crystal  space group  functional  mixing energy relative to CsNa2TaS4 and CsNa2TaSe4 in the I-42m structure [meV per atom]
CsNa2TaSe2S2  Fmm2, No. 42  DFT-HSE06  -1.245